DFT results

Q: What does hybrid DFT (HSE06) give for interstitial H near the interface of GeO2 on Ge(110) (5.6 Å into the amorphous GeO2 from interface 2, bonded to 1 O at charge +1, bonded to 1 O at charge -1) (remark: one site in one model; one charge is only metastable; its rebonding leaves an atom further out short of a bond; the H stays a proton, with its electrons on the stack's own atoms; this method missed its lab check; includes rebonding)?
A: The vertical level above valence band of Ge (charge 0 to +1) is -0.14 eV, the relaxation energy after the vertical transition (charge 0 to +1) is 0.95 eV and the mass-weighted displacement ΔQ between the charge states (+1/0) is 12.5 amu^½ Å.